DFT results

## Cd2Zn4S5Se in Cm, monoclinic, point defect Se_S⁰ (site 4 of 5), 36-atom host supercell, chemical potentials taken from the elemental phases
LDA results
remark: doubtful: it includes the strain energy of another functional's geometry
formation enthalpy: 0.25 eV

## Ga6N3P2As in Pm, monoclinic, point defect V_N⁰ (site 2 of 3), 24-atom host supercell, chemical potentials taken from the elemental phases
PBEsol results
formation enthalpy: 2.18 eV

## Ga4Al4Se7S in P3m1, trigonal, point defect V_Ga⁰ (site 4 of 4), 48-atom host supercell, chemical potentials taken from the elemental phases
LDA results
remark: doubtful: it includes the strain energy of another functional's geometry
formation enthalpy: 1.83 eV

## Engel's salt (KMgH9C2O10), point defect O_i⁰, 46-atom host supercell, chemical potentials taken from the elemental phases
HSE06 results
remark: doubtful: it includes the strain energy of another functional's geometry
formation enthalpy: 3.22 eV

## Hf4IrCo3 in R-3m, rhombohedral, point defect Co_Ir⁰, 32-atom host supercell, chemical potentials taken from the elemental phases
PBEsol results
formation enthalpy: 1.05 eV

## TaIrSi in Pnma, orthorhombic, point defect C_i⁰, 24-atom host supercell, chemical potentials taken from the elemental phases
HSE06 results
remark: doubtful: it includes the strain energy of another functional's geometry
formation enthalpy: 2.14 eV

## Ca5Ge3H in I4/mcm, neutral H interstitial, 36-atom cell, from the pure elements
SOGGA11 results
remark: doubtful: it includes the strain energy of another functional's geometry
formation enthalpy: 0.18 eV

## MnPd7 in Fm-3m, cubic, point defect H_i⁰, supercell of 32 atoms, under palladium-rich conditions
r2SCAN results
remark: not the ground state
formation enthalpy: 0.02 eV

## Ca2RhPt3 in R-3m, rhombohedral, point defect C_i⁰, 24-atom host supercell, chemical potentials taken from the elemental phases
HSE06 results
remark: doubtful: it includes the strain energy of another functional's geometry
formation enthalpy: 2.51 eV

## Na2CdSnO4 in P2/m, monoclinic, point defect Na_Sn⁰, 32-atom host supercell, chemical potentials taken from the elemental phases
r2SCAN results
formation enthalpy: 5.37 eV

## VMnIr2 in P4/mmm, tetragonal, point defect Vac_Mn⁰, 32-atom host supercell, chemical potentials taken from the elemental phases
PBEsol results
formation enthalpy: 2.80 eV

## Mg2TaAlB8 in P6/mmm, hexagonal, point defect V_Al⁰, 48-atom host supercell, chemical potentials taken from the elemental phases
PBEsol results
formation enthalpy: 2.42 eV

## Y3Ir2Pd in Cmmm, neutral Ir vacancy, 24-atom cell, from the pure elements
r2SCAN+SOC results
formation enthalpy: 1.29 eV

## K4W2OCl10 in I4/mmm, tetragonal, point defect V_Cl⁰ (3-fold site), 34-atom host supercell, chemical potentials taken from the elemental phases
r2SCAN+SOC results
remark: doubtful: it includes the strain energy of another functional's geometry
formation enthalpy: 2.93 eV

## Sc5SbTe4 in I4/m, tetragonal, point defect V_Sc⁰ (next to 2 Sb and 4 Te), 30-atom host supercell, chemical potentials taken from the elemental phases
HSE06 results
remark: doubtful: it includes the strain energy of another functional's geometry
formation enthalpy: 0.29 eV

## Sr3NbAl2O9 in P-3m1, neutral Nb-on-Al antisite, 45-atom cell, from the pure elements
LDA results
remark: doubtful: it includes the strain energy of another functional's geometry
formation enthalpy: -3.43 eV